- clean m-HfO<sub>2</sub>(001), N atom (in C2H6N; bonded to 2 C, and to Hf of the surface) of reacted SiH(NMe2)3 (split into C4H13N2Si (on Hf and O) and C2H6N (on Hf)), at a coverage of 0.95/nm²: r²SCAN ΔSCF on r²SCAN+rVV10 geometries (remark: not checked against measurements; the surface is metastable, as it has a lower form; other products may be lower) N 1s binding energy shift with respect to N bound to 2 C and one Si in gaseous tris(dimethylamino)silane -0.75 eV, initial-state N 1s CLS (ref.: N bonded to 2 C and Si in gas-phase TDMAS, SiH(NMe2)3) 0.85 eV, ΔE<sub>FS</sub>(N 1s) relative to N bonded to 2 C and Si in gaseous SiH(NMe2)3 -1.60 eV
- coherent epitaxial film of Al<sub>0.25</sub>Ga<sub>0.75</sub>N on the (0001) surface of GaN, N atom (bonded to 1 Al at 1.91 Å and 3 Ga at 1.94 to 1.96 Å; 3.2 Å from the defect's centre; 4.1 Å into the Al0.25Ga0.75N from the interface at the N face (000-1) of GaN) at an N vacancy (charge +1; 4.1 Å into the Al0.25Ga0.75N from the interface at the N face (000-1) of GaN) in a stack: HSE06 ΔSCF (remark: atoms' shifts narrowly missed their lab check; one small model of the interface; the alloy is an ordered stand-in) XPS binding-energy shift of N 1s from the same atom's defect-free value 0.39 eV